Relaxed structures from a DFT study of a free-standing (-111) film of 6 cation layers cut from monoclinic (P21/c) ZrO2; 2×1 cell, bare, doped with 2 Y for Zr and 1 O vacancy per 89 Å² cell

They can include metastable forms, forms that only their symmetry keeps from distorting, and reference structures, such as a clean host or a free molecule. Many lattices were held, and may come from another functional. Learned potentials proposed many of the starting structures, and made any amorphous part.

A film (95 O, 2 Y and 46 Zr atoms), relaxed in r2SCAN+rVV10:
143
Lattice="13.5194 0 0 3.2553 6.5656 0 0 0 32.3" pbc="T T F"
O 8.556 4.413 6.988
O 15.315 4.412 6.987
O 5.568 3.546 7.424
O 12.327 3.547 7.425
O 0.294 0.19 7.526
O 7.054 0.19 7.527
O 3.397 2.379 7.9
O 10.157 2.379 7.899
Zr 3.563 4.505 7.873
Zr 10.323 4.505 7.874
Zr 5.41 1.593 8.145
Zr 12.169 1.593 8.144
O 7.285 6.562 8.144
O 14.044 6.562 8.144
Zr 2.079 0.882 8.424
Zr 8.839 0.882 8.424
Zr 7.183 4.494 8.414
Zr 13.942 4.495 8.414
O 7.375 2.332 8.938
O 14.134 2.332 8.939
O 5.177 5.455 9.135
O 11.937 5.456 9.137
O 2.373 4.607 9.484
O 9.134 4.606 9.486
O 5.156 1.889 10.117
O 11.914 1.89 10.116
O 2.367 1.157 10.503
O 9.126 1.158 10.503
O 6.927 4.284 10.723
O 13.686 4.285 10.722
Zr 7.137 2.091 11.052
Zr 13.893 2.09 11.052
O 0.178 0.035 11.183
O 6.939 0.035 11.185
Zr 5.404 5.66 11.282
Zr 12.164 5.662 11.285
Zr 8.882 5.035 11.48
Zr 15.64 5.036 11.478
O 4.089 4.117 11.617
O 10.85 4.118 11.619
Zr 3.869 2.088 11.749
Zr 10.628 2.088 11.751
O 7.373 6.452 12.058
O 14.129 6.453 12.059
O 1.896 2.994 12.257
O 8.657 2.994 12.262
O 5.821 2.212 12.627
O 12.577 2.209 12.626
O 5.184 6.113 13.308
O 11.942 6.117 13.314
O 9.124 5.295 13.69
O 15.88 5.297 13.688
O 3.641 1.864 13.892
O 10.399 1.867 13.895
Zr 7.135 6.216 14.211
Zr 13.892 6.215 14.215
O 6.933 4.175 14.343
O 13.685 4.175 14.326
Zr 2.13 3.281 14.474
Zr 8.894 3.284 14.485
Zr 5.628 2.608 14.64
Zr 12.376 2.616 14.641
O 7.588 1.716 14.774
O 14.339 1.718 14.767
Zr 3.877 6.245 14.886
Zr 10.64 6.238 14.896
O 4.123 4.027 15.216
O 10.874 4.031 15.232
O 5.396 0.593 15.42
O 12.149 0.599 15.421
O 12.599 6.338 15.815
O 5.833 6.354 15.8
O 1.918 3.711 16.46
O 8.685 3.702 16.486
O 5.88 2.884 16.858
O 12.622 2.895 16.852
O 3.64 6.02 17.046
O 10.404 6.024 17.059
Zr 3.896 3.812 17.355
Zr 10.644 3.814 17.398
O 3.688 1.77 17.504
O 10.433 1.77 17.519
Zr 5.644 0.867 17.64
Zr 12.4 0.871 17.636
Zr 2.364 0.214 17.8
Zr 9.134 0.195 17.821
O 7.583 5.876 17.934
O 14.352 5.872 17.955
Zr 7.386 3.838 18.072
Zr 14.123 3.83 18.057
O 0.852 1.625 18.377
O 7.631 1.615 18.407
O 5.4 4.757 18.576
O 12.147 4.753 18.613
O 2.577 3.907 18.917
O 9.34 3.974 18.982
O 12.184 1.308 19.639
O 5.463 1.213 19.669
O 2.609 0.505 20.016
O 9.363 0.467 20.059
O 7.14 3.593 20.223
O 13.911 3.616 20.214
Zr 7.396 1.389 20.552
Zr 14.12 1.406 20.555
O 3.679 5.926 20.594
Zr 5.64 5.031 20.784
O 10.464 5.932 20.845
Zr 2.402 4.354 20.889
Zr 12.408 5.02 20.888
O 4.341 3.436 21.036
Zr 9.094 4.376 21.007
O 11.07 3.468 21.122
Zr 4.123 1.386 21.228
Zr 10.909 1.437 21.248
O 7.577 5.77 21.538
O 14.433 5.78 21.498
O 8.887 2.322 21.783
O 2.126 2.354 21.775
O 12.856 1.588 22.144
O 6.11 1.584 22.202
O 5.366 5.462 22.782
O 2.657 4.621 23.038
O 12.37 5.229 22.964
O 9.216 4.561 23.141
O 3.859 1.165 23.317
O 10.598 1.096 23.365
Zr 14.402 5.552 23.609
Zr 7.282 5.544 23.845
Zr 9.1 2.527 23.911
Zr 2.419 2.618 23.873
O 7.166 3.462 24.129
Zr 5.786 1.906 24.169
Y 12.589 2.005 24.295
O 1.17 1.125 24.398
Y 10.712 5.459 24.398
Zr 4.198 5.59 24.424
O 14.161 3.704 24.451
O 7.879 1.084 24.607
O 4.188 3.293 24.758
O 15.73 6.384 24.917
O 8.79 6.547 24.881
O 10.71 3.278 24.963
O 5.941 5.603 25.313

A film (95 O, 2 Y and 46 Zr atoms), relaxed in r2SCAN+rVV10:
143
Lattice="13.5194 0 0 3.2553 6.5656 0 0 0 32.3" pbc="T T F"
O 8.54 4.421 6.981
O 15.299 4.421 6.981
O 5.552 3.555 7.417
O 12.311 3.555 7.417
O 0.278 0.198 7.519
O 7.038 0.197 7.519
O 3.382 2.386 7.89
O 10.141 2.385 7.889
Zr 3.548 4.512 7.867
Zr 10.308 4.512 7.867
O 4.014 0.004 8.139
O 10.774 0.004 8.139
Zr 5.394 1.601 8.136
Zr 12.154 1.601 8.136
Zr 2.064 0.889 8.416
Zr 8.823 0.889 8.416
Zr 7.167 4.502 8.407
Zr 13.927 4.503 8.408
O 7.359 2.34 8.93
O 14.119 2.34 8.93
O 5.162 5.464 9.128
O 11.921 5.464 9.129
O 2.359 4.612 9.478
O 9.119 4.611 9.479
O 5.14 1.899 10.107
O 11.899 1.9 10.107
O 2.351 1.166 10.495
O 9.11 1.167 10.495
O 6.911 4.293 10.715
O 13.67 4.294 10.715
Zr 7.12 2.099 11.043
Zr 13.879 2.099 11.043
O 0.162 0.044 11.173
O 6.923 0.043 11.174
Zr 5.389 5.669 11.276
Zr 12.148 5.67 11.278
Zr 8.866 5.045 11.473
Zr 15.625 5.046 11.472
O 4.074 4.127 11.614
O 10.835 4.127 11.616
Zr 3.853 2.096 11.741
Zr 10.612 2.096 11.741
O 7.356 6.461 12.05
O 14.114 6.462 12.051
O 1.881 3.003 12.25
O 8.641 3.003 12.252
O 5.805 2.217 12.617
O 12.563 2.216 12.618
O 5.167 6.13 13.303
O 11.926 6.131 13.306
O 9.108 5.307 13.681
O 15.865 5.31 13.681
O 3.625 1.874 13.884
O 10.384 1.877 13.885
Zr 7.118 6.226 14.207
Zr 13.875 6.227 14.209
O 6.914 4.185 14.326
O 13.67 4.186 14.316
Zr 2.116 3.294 14.465
Zr 8.877 3.294 14.471
Zr 5.609 2.619 14.63
Zr 12.364 2.626 14.63
O 7.571 1.728 14.767
O 14.326 1.731 14.765
Zr 3.863 6.255 14.882
Zr 10.623 6.252 14.887
O 4.106 4.04 15.208
O 10.861 4.042 15.217
O 5.38 0.604 15.413
O 12.135 0.61 15.415
O 5.819 6.357 15.8
O 12.582 6.35 15.809
O 1.903 3.73 16.452
O 8.669 3.72 16.466
O 5.858 2.898 16.844
O 12.61 2.91 16.846
O 3.626 6.035 17.043
O 10.387 6.034 17.051
Zr 3.881 3.825 17.351
Zr 10.633 3.829 17.373
O 3.669 1.781 17.492
O 10.42 1.785 17.501
Zr 5.625 0.88 17.639
Zr 12.386 0.883 17.627
Zr 2.354 0.223 17.805
Zr 9.112 0.223 17.814
O 7.571 5.884 17.937
Zr 14.116 3.847 18.047
O 14.334 5.89 17.953
Zr 7.361 3.842 18.051
O 0.844 1.638 18.375
O 7.602 1.633 18.391
O 5.381 4.765 18.573
O 12.134 4.772 18.606
O 2.562 3.93 18.912
O 9.324 3.964 18.95
O 12.178 1.313 19.633
O 5.423 1.241 19.66
O 2.602 0.509 20.031
O 9.351 0.503 20.051
O 7.128 3.616 20.204
O 13.897 3.634 20.205
Zr 14.125 1.421 20.547
Zr 7.345 1.414 20.569
O 3.663 5.943 20.614
O 10.442 5.937 20.741
Zr 5.623 5.044 20.796
Zr 12.385 5.045 20.829
Zr 2.383 4.368 20.892
Zr 9.077 4.393 20.946
O 4.315 3.452 21.037
O 11.062 3.485 21.081
Zr 10.905 1.459 21.229
Zr 4.137 1.401 21.279
O 14.374 5.793 21.509
O 7.557 5.764 21.573
O 2.117 2.37 21.779
O 8.872 2.355 21.799
O 12.854 1.611 22.133
O 6.095 1.571 22.176
O 5.345 5.389 22.812
O 9.339 4.616 23.047
O 2.605 4.66 23.026
O 12.257 5.305 22.957
O 3.813 1.169 23.391
O 10.628 1.156 23.371
Zr 14.36 5.588 23.615
Zr 9.111 2.53 23.899
Zr 2.373 2.645 23.89
Zr 7.264 5.553 23.876
O 7.331 3.501 24.215
Y 5.764 1.951 24.332
Y 12.601 2.022 24.28
Zr 10.662 5.46 24.262
O 1.131 1.145 24.433
O 14.091 3.739 24.414
Zr 4.148 5.575 24.441
O 8.035 0.919 24.556
O 3.987 3.425 24.884
O 10.74 3.488 24.924
O 8.898 6.353 24.905
O 15.686 6.399 24.917
O 5.921 5.614 25.319

A film (95 O, 2 Y and 46 Zr atoms), relaxed in r2SCAN+rVV10:
143
Lattice="13.5194 0 0 3.2553 6.5656 0 0 0 32.4" pbc="T T F"
O 8.574 4.389 7.019
O 15.333 4.388 7.019
O 5.586 3.523 7.455
O 12.345 3.523 7.456
O 0.312 0.167 7.558
O 7.072 0.167 7.557
O 3.416 2.356 7.933
O 10.175 2.356 7.932
Zr 3.582 4.481 7.905
Zr 10.342 4.481 7.906
Zr 5.428 1.569 8.175
Zr 12.187 1.569 8.176
O 7.302 6.539 8.171
O 14.062 6.539 8.172
Zr 7.201 4.472 8.444
Zr 13.96 4.472 8.445
Zr 2.097 0.859 8.454
Zr 8.857 0.858 8.454
O 7.393 2.309 8.969
O 14.152 2.309 8.97
O 5.196 5.432 9.166
O 11.955 5.433 9.167
O 2.392 4.586 9.515
O 9.152 4.585 9.516
O 5.175 1.864 10.147
O 11.933 1.864 10.148
O 2.386 1.133 10.534
O 9.145 1.135 10.534
O 6.945 4.261 10.754
O 13.704 4.262 10.754
Zr 7.156 2.068 11.083
Zr 13.912 2.067 11.083
O 0.197 0.012 11.216
O 6.958 0.012 11.217
Zr 5.423 5.637 11.315
Zr 12.182 5.638 11.317
Zr 8.901 5.011 11.511
Zr 15.659 5.013 11.51
O 4.108 4.094 11.648
O 10.869 4.094 11.649
Zr 3.889 2.064 11.781
Zr 10.647 2.064 11.783
O 7.392 6.428 12.09
O 14.149 6.429 12.092
O 1.916 2.971 12.289
O 8.676 2.971 12.294
O 5.84 2.189 12.658
O 12.597 2.189 12.659
O 5.204 6.09 13.343
O 11.961 6.09 13.347
O 9.144 5.271 13.723
O 15.901 5.274 13.721
O 3.661 1.84 13.924
O 10.42 1.844 13.928
Zr 7.157 6.192 14.246
Zr 13.91 6.192 14.248
O 6.953 4.151 14.373
O 13.706 4.152 14.366
Zr 2.151 3.258 14.506
Zr 8.913 3.26 14.52
Zr 5.648 2.583 14.673
Zr 12.397 2.592 14.675
O 0.84 1.694 14.801
O 7.607 1.692 14.804
Zr 3.899 6.22 14.92
Zr 10.658 6.215 14.931
O 4.145 4.004 15.25
O 10.894 4.006 15.268
O 5.415 0.57 15.455
O 12.17 0.574 15.457
O 5.856 6.325 15.837
O 12.616 6.324 15.847
O 1.943 3.687 16.494
O 8.7 3.675 16.52
O 5.898 2.865 16.892
O 12.647 2.864 16.891
O 3.666 5.998 17.083
O 10.42 6.003 17.093
Zr 3.926 3.789 17.391
Zr 10.654 3.791 17.433
O 3.707 1.747 17.54
O 10.458 1.746 17.561
Zr 5.663 0.849 17.689
Zr 12.423 0.843 17.665
Zr 2.402 0.178 17.84
Zr 9.14 0.185 17.851
O 7.608 5.848 17.975
O 14.369 5.853 17.984
Zr 7.406 3.807 18.121
Zr 14.15 3.814 18.082
O 0.893 1.597 18.42
O 7.632 1.596 18.446
O 5.419 4.729 18.629
O 12.171 4.735 18.629
O 2.602 3.906 18.95
O 9.355 3.928 19.016
O 5.452 1.205 19.712
O 12.238 1.263 19.681
O 2.64 0.469 20.076
O 9.381 0.455 20.074
O 13.935 3.583 20.238
O 7.164 3.586 20.278
Zr 7.368 1.366 20.625
Zr 14.191 1.382 20.561
O 3.703 5.918 20.703
O 10.469 5.893 20.791
Zr 2.429 4.321 20.923
Zr 5.665 5.009 20.862
Zr 12.414 4.997 20.866
O 4.351 3.417 21.084
O 11.096 3.43 21.114
Zr 9.111 4.353 21.061
Zr 10.905 1.412 21.221
Zr 4.175 1.366 21.341
O 14.455 5.761 21.497
O 7.589 5.741 21.653
O 2.147 2.322 21.815
O 8.907 2.281 21.833
O 6.12 1.539 22.234
O 12.906 1.635 22.21
O 5.369 5.33 22.878
O 12.359 5.305 22.91
O 9.338 4.517 23.15
O 2.594 4.579 23.088
O 10.706 1.078 23.324
O 3.813 1.156 23.446
Zr 14.345 5.519 23.583
Zr 9.175 2.478 23.943
Zr 2.384 2.592 23.931
Zr 7.343 5.499 23.955
Zr 12.612 1.894 24.178
O 7.365 3.475 24.329
Y 5.806 1.916 24.406
O 13.983 3.619 24.36
O 1.051 1.132 24.477
Y 10.786 5.417 24.46
Zr 4.191 5.512 24.496
O 8.104 0.979 24.688
O 10.98 3.139 24.876
O 15.669 6.462 24.882
O 3.962 3.402 24.958
O 8.853 6.368 25
O 5.914 5.606 25.381

A film (95 O, 2 Y and 46 Zr atoms), relaxed in r2SCAN+rVV10:
143
Lattice="13.5194 0 0 3.2553 6.5656 0 0 0 32.5" pbc="T T F"
O 8.572 4.442 7.022
O 15.332 4.441 7.022
O 5.583 3.582 7.462
O 12.343 3.581 7.462
O 0.311 0.232 7.558
O 7.07 0.233 7.557
Zr 3.579 4.546 7.91
Zr 10.338 4.546 7.91
O 3.414 2.426 7.966
O 10.173 2.426 7.966
O 4.037 0.036 8.153
O 10.796 0.036 8.152
Zr 5.426 1.63 8.182
Zr 12.185 1.629 8.181
Zr 7.197 4.536 8.448
Zr 13.957 4.536 8.447
Zr 2.095 0.919 8.461
Zr 8.853 0.919 8.46
O 7.391 2.371 8.981
O 14.152 2.37 8.98
O 5.192 5.495 9.171
O 11.951 5.495 9.168
O 2.381 4.682 9.513
O 9.139 4.682 9.513
O 5.177 1.894 10.157
O 11.937 1.892 10.156
O 2.384 1.184 10.543
O 9.142 1.183 10.543
O 6.942 4.322 10.757
O 13.703 4.32 10.756
Zr 7.149 2.123 11.093
Zr 13.91 2.123 11.089
O 0.2 0.075 11.265
O 6.959 0.074 11.26
Zr 5.422 5.692 11.325
Zr 12.18 5.691 11.322
Zr 8.897 5.067 11.514
Zr 15.659 5.066 11.513
O 4.096 4.144 11.611
O 10.853 4.144 11.608
Zr 3.89 2.119 11.787
Zr 10.644 2.121 11.785
O 7.39 6.481 12.112
O 14.152 6.48 12.107
O 1.914 3.026 12.297
O 8.671 3.028 12.293
O 5.829 2.289 12.662
O 12.587 2.298 12.656
O 5.212 6.067 13.363
O 11.969 6.068 13.357
O 9.135 5.304 13.734
O 15.901 5.298 13.736
O 3.664 1.882 13.926
O 10.419 1.88 13.922
Zr 7.154 6.229 14.263
Zr 13.907 6.229 14.252
Zr 2.158 3.287 14.512
Zr 8.909 3.292 14.521
O 6.955 4.2 14.471
O 13.725 4.199 14.475
O 7.588 1.715 14.73
O 14.343 1.719 14.724
Zr 5.646 2.611 14.699
Zr 12.402 2.621 14.681
Zr 3.897 6.254 14.936
Zr 10.65 6.253 14.938
O 4.145 4.03 15.292
O 10.898 4.034 15.27
O 5.409 0.607 15.484
O 12.171 0.611 15.464
O 12.598 6.436 15.832
O 5.835 6.48 15.836
O 1.989 3.531 16.541
O 8.72 3.571 16.526
O 5.876 2.845 16.933
O 12.655 2.863 16.921
O 3.66 5.996 17.082
O 10.429 5.999 17.085
Zr 3.932 3.782 17.444
Zr 10.64 3.79 17.419
O 10.483 1.753 17.648
Zr 12.421 0.835 17.689
Zr 9.14 0.216 17.841
Zr 5.669 0.819 17.763
O 3.757 1.755 17.823
O 7.577 5.812 17.819
Zr 2.406 0.16 17.856
O 14.346 5.821 17.87
Zr 7.415 3.798 18.145
Zr 14.202 3.796 18.08
O 7.619 1.592 18.436
O 0.878 1.565 18.464
O 5.408 4.747 18.648
O 12.17 4.751 18.669
O 2.589 4.036 18.995
O 9.371 4.044 18.963
O 12.232 1.075 19.74
O 5.531 0.67 19.87
O 2.597 0.39 20.111
O 9.432 0.38 20.055
O 13.985 3.515 20.236
O 7.137 3.614 20.264
Zr 0.654 1.297 20.589
Y 7.46 1.391 20.738
Zr 12.509 4.922 20.73
Zr 5.642 4.942 20.92
O 3.681 5.856 20.879
O 4.305 3.325 20.988
O 11.232 3.394 21.044
Zr 2.409 4.26 21.042
Y 9.162 4.488 21.095
Zr 10.915 1.383 21.308
Zr 4.144 1.27 21.356
O 14.219 5.587 21.766
O 7.464 5.742 21.807
O 2.14 2.251 21.857
O 9.066 2.343 21.922
O 11.05 5.87 21.979
O 12.872 1.547 22.233
O 5.982 1.718 22.352
O 5.356 5.173 22.979
O 2.633 4.516 23.213
O 10.689 1.041 23.417
O 9.157 4.519 23.364
O 3.817 1.097 23.482
Zr 14.303 5.517 23.903
Zr 2.398 2.52 23.96
Zr 9.177 2.547 23.962
Zr 7.273 5.474 24.028
Zr 10.759 5.648 24.098
Zr 12.618 1.866 24.202
O 14.002 3.439 24.173
Zr 5.78 1.922 24.304
O 7.81 1.071 24.362
O 1.076 1.037 24.464
O 7.218 3.429 24.481
Zr 4.186 5.454 24.573
O 11.009 3.229 24.69
O 12.58 5.538 24.798
O 8.928 6.503 24.933
O 4.119 3.242 24.961
O 15.726 6.428 25.024
O 5.909 5.626 25.478

A film (95 O, 2 Y and 46 Zr atoms), relaxed in r2SCAN+rVV10:
143
Lattice="13.5194 0 0 3.2553 6.5656 0 0 0 32.4" pbc="T T F"
O 8.563 4.408 6.981
O 15.324 4.41 6.983
O 5.575 3.543 7.42
O 12.337 3.541 7.418
O 0.303 0.186 7.519
O 7.063 0.186 7.517
O 3.406 2.373 7.89
O 10.167 2.373 7.89
Zr 3.573 4.501 7.87
Zr 10.332 4.5 7.865
Zr 5.418 1.588 8.138
Zr 12.18 1.588 8.138
O 7.294 6.557 8.141
O 14.055 6.557 8.143
Zr 2.088 0.878 8.417
Zr 8.848 0.878 8.415
Zr 7.191 4.49 8.408
Zr 13.952 4.489 8.408
O 7.383 2.327 8.931
O 14.144 2.328 8.932
O 5.185 5.453 9.13
O 11.946 5.451 9.126
O 2.385 4.598 9.481
O 9.144 4.6 9.476
O 5.162 1.888 10.108
O 11.927 1.888 10.11
O 2.375 1.157 10.497
O 9.136 1.153 10.495
O 6.935 4.282 10.714
O 13.696 4.28 10.716
Zr 7.142 2.087 11.043
Zr 13.907 2.088 11.048
O 0.187 0.032 11.174
O 6.947 0.031 11.171
Zr 5.411 5.66 11.279
Zr 12.175 5.657 11.272
Zr 8.889 5.035 11.467
Zr 15.652 5.031 11.474
O 4.1 4.115 11.615
O 10.858 4.115 11.611
Zr 3.877 2.086 11.745
Zr 10.641 2.084 11.738
O 14.146 6.45 12.048
O 7.375 6.45 12.051
O 8.666 2.992 12.247
O 1.906 2.992 12.261
O 5.827 2.204 12.618
O 12.592 2.208 12.623
O 5.184 6.117 13.309
O 11.959 6.112 13.296
O 9.128 5.295 13.675
O 15.893 5.295 13.688
O 3.648 1.865 13.888
O 10.411 1.861 13.881
Zr 7.133 6.213 14.206
Zr 13.911 6.216 14.203
O 6.937 4.172 14.321
O 13.704 4.174 14.336
Zr 2.141 3.281 14.487
Zr 8.904 3.277 14.452
Zr 5.625 2.613 14.635
Zr 12.395 2.61 14.638
O 7.592 1.715 14.75
O 14.356 1.717 14.783
Zr 3.884 6.236 14.901
Zr 10.647 6.241 14.868
O 4.12 4.024 15.229
O 10.892 4.031 15.203
O 5.398 0.59 15.413
O 12.161 0.599 15.422
O 5.841 6.33 15.804
O 12.608 6.353 15.79
O 8.702 3.694 16.449
O 1.928 3.718 16.491
O 5.892 2.863 16.829
O 12.633 2.905 16.863
O 10.412 6.035 17.02
O 3.64 6.01 17.063
Zr 3.882 3.797 17.394
Zr 10.666 3.827 17.361
O 3.683 1.756 17.474
O 10.444 1.782 17.525
Zr 5.643 0.87 17.607
Zr 12.411 0.877 17.66
Zr 2.362 0.197 17.808
Zr 9.148 0.204 17.783
O 7.605 5.883 17.942
O 14.352 5.863 17.934
Zr 7.41 3.843 18.02
Zr 14.151 3.823 18.076
O 0.865 1.629 18.34
O 7.611 1.596 18.4
O 5.422 4.708 18.525
O 12.144 4.782 18.589
O 9.376 4.04 18.927
O 2.623 3.902 19.04
O 12.154 1.163 19.676
O 5.41 1.389 19.667
O 2.671 0.426 20.004
O 9.331 0.502 20.033
O 7.287 3.562 20.145
O 13.871 3.691 20.23
Zr 7.397 1.454 20.522
Y 14.196 1.405 20.599
Y 5.695 4.913 20.809
Zr 12.36 5.062 20.814
O 3.673 5.761 20.816
O 10.384 6.016 20.839
O 11.047 3.474 20.985
Zr 9.147 4.353 20.969
Zr 15.712 4.527 21.023
Zr 4.155 1.132 21.255
Zr 10.888 1.429 21.252
O 7.659 5.738 21.631
O 14.27 5.828 21.632
O 2.567 2.521 21.691
O 8.902 2.338 21.789
O 5.928 2.044 22.09
O 12.747 1.777 22.228
O 12.183 5.177 22.864
O 5.465 5.148 22.959
O 9.286 4.516 23.194
O 2.513 4.612 23.177
O 3.895 1.046 23.4
O 10.602 1.113 23.404
Zr 2.456 2.609 23.837
Zr 9.153 2.566 23.894
O 1.111 1.027 24.034
O 7.763 0.99 23.969
Zr 7.292 5.469 24.041
Zr 14.057 5.541 23.968
Zr 5.828 1.864 24.133
Zr 12.594 1.899 24.178
O 14.066 3.454 24.386
Zr 4.18 5.545 24.431
Zr 10.906 5.485 24.397
O 7.277 3.404 24.496
O 4.175 3.251 24.775
O 10.939 3.265 24.807
O 8.957 6.485 24.922
O 15.719 6.528 24.922
O 12.641 5.725 25.338
O 5.893 5.705 25.419

A film (95 O, 2 Y and 46 Zr atoms), relaxed in r2SCAN+rVV10:
143
Lattice="13.5194 0 0 3.2553 6.5656 0 0 0 32.4" pbc="T T F"
O 8.552 4.462 7.012
O 15.313 4.463 7.014
O 5.561 3.607 7.453
O 12.322 3.606 7.452
O 0.289 0.259 7.552
O 7.048 0.259 7.551
Zr 3.558 4.575 7.904
Zr 10.316 4.574 7.901
O 3.393 2.458 7.976
O 10.152 2.457 7.975
O 4.01 0.063 8.126
O 10.77 0.063 8.124
Zr 5.402 1.657 8.175
Zr 12.162 1.655 8.174
Zr 7.176 4.564 8.436
Zr 13.936 4.564 8.436
Zr 2.073 0.945 8.454
Zr 8.832 0.944 8.452
O 7.37 2.397 8.975
O 14.13 2.398 8.975
O 5.172 5.522 9.164
O 11.932 5.52 9.16
O 2.354 4.726 9.505
O 9.113 4.725 9.501
O 11.918 1.903 10.15
O 5.156 1.906 10.151
O 2.363 1.206 10.538
O 9.122 1.203 10.536
O 6.921 4.346 10.749
O 13.683 4.344 10.749
Zr 7.127 2.145 11.085
Zr 13.889 2.147 11.083
O 0.183 0.099 11.276
O 6.941 0.097 11.268
Zr 5.401 5.715 11.321
Zr 12.16 5.712 11.316
Zr 8.876 5.087 11.506
Zr 15.639 5.086 11.51
O 4.073 4.165 11.59
O 10.829 4.164 11.584
Zr 3.868 2.143 11.784
Zr 10.624 2.143 11.778
O 7.369 6.503 12.109
O 14.133 6.501 12.107
O 1.893 3.049 12.293
O 8.651 3.049 12.285
O 12.564 2.336 12.647
O 5.806 2.323 12.653
O 5.195 6.066 13.363
O 11.954 6.064 13.356
O 9.118 5.315 13.727
O 15.884 5.311 13.741
O 3.645 1.904 13.922
O 10.4 1.9 13.914
Zr 7.135 6.243 14.256
Zr 13.89 6.246 14.251
Zr 2.136 3.304 14.524
Zr 8.891 3.306 14.517
O 6.937 4.218 14.485
O 13.708 4.219 14.494
O 7.565 1.725 14.701
O 14.319 1.734 14.702
Zr 5.629 2.624 14.692
Zr 12.379 2.642 14.676
Zr 3.885 6.274 14.935
Zr 10.636 6.266 14.929
O 4.131 4.043 15.306
O 10.873 4.049 15.282
O 5.393 0.615 15.476
O 12.151 0.631 15.459
O 5.824 6.526 15.829
O 12.577 6.478 15.828
O 8.696 3.554 16.524
O 1.97 3.522 16.551
O 5.87 2.823 16.925
O 12.625 2.873 16.908
O 3.652 6.018 17.082
O 10.419 6.021 17.078
Zr 3.904 3.785 17.446
Zr 10.623 3.796 17.442
Zr 5.675 0.815 17.748
Zr 12.408 0.859 17.674
O 10.463 1.768 17.723
O 7.557 5.832 17.817
O 14.319 5.846 17.839
Zr 2.386 0.18 17.859
Zr 9.127 0.19 17.853
O 3.766 1.774 17.92
Zr 7.397 3.8 18.126
Zr 14.144 3.832 18.097
O 0.862 1.616 18.444
O 7.641 1.601 18.499
O 5.409 4.741 18.628
O 12.145 4.753 18.667
O 9.302 4.086 18.944
O 2.554 4.126 18.975
O 12.248 1.044 19.723
O 5.716 0.603 19.84
O 2.514 0.364 20.054
O 9.295 0.361 20.12
O 13.945 3.577 20.232
O 7.09 3.464 20.265
Zr 14.185 1.35 20.576
Zr 7.426 1.347 20.706
O 4.26 3.449 20.937
O 11.083 3.365 20.928
Zr 5.604 4.947 20.896
Zr 12.449 4.902 20.909
Zr 2.393 4.339 21.007
O 3.694 5.932 21.028
Y 9.072 4.381 21.089
Y 4.142 1.305 21.255
Zr 10.929 1.38 21.256
O 14.333 5.746 21.682
O 7.433 5.677 21.781
O 10.696 5.94 21.806
O 2.088 2.357 21.869
O 8.96 2.144 21.981
O 12.907 1.709 22.179
O 6.14 1.838 22.329
O 12.523 4.483 22.954
O 5.418 4.969 23.003
O 2.534 4.575 23.225
O 10.863 1.112 23.354
O 8.973 4.292 23.448
O 3.791 1.055 23.553
Zr 14.184 5.537 23.808
Zr 2.361 2.594 23.949
Zr 10.85 5.265 23.906
Zr 7.321 5.591 23.92
Zr 12.702 1.912 24.147
Zr 9.24 2.268 24.059
O 1.091 0.996 24.246
Zr 5.681 1.963 24.25
Zr 4.178 5.463 24.504
O 8.985 0.007 24.57
O 9.2 6.553 24.629
O 14.138 3.503 24.672
O 10.953 3.266 24.764
O 7.437 2.604 24.878
O 4.097 3.27 24.917
O 15.71 6.489 24.949
O 5.977 5.542 25.388
